monoclinic HfO2, C–La complex (C(O)–La(Hf)), net charge +3, at the O lattice position having 3 Hf atoms 2.04 to 2.14 Å away | r²SCAN (remark: such values missed their lab check) | initial-state O 1s binding-energy shift from the perfect crystal (one atom 2.0 Å from the defect's centre) 3.61 eV | initial-state O 1s binding-energy shift from the perfect crystal (one atom 2.5 Å from the defect's centre, the lower in value of 2 sorts there) 0.51 eV | initial-state O 1s binding-energy shift from the perfect crystal (one atom 2.5 Å from the defect's centre, the higher in value of 2 sorts there) 0.65 eV | initial-state O 1s binding-energy shift from the perfect crystal (one atom 2.6 Å from the defect's centre) 0.98 eV | initial-state O 1s binding-energy shift from the perfect crystal (one atom 2.7 Å from the defect's centre) 0.96 eV | initial-state O 1s binding-energy shift from the perfect crystal (one atom 2.9 Å from the defect's centre, the 3rd highest in value of 3 sorts there) 0.32 eV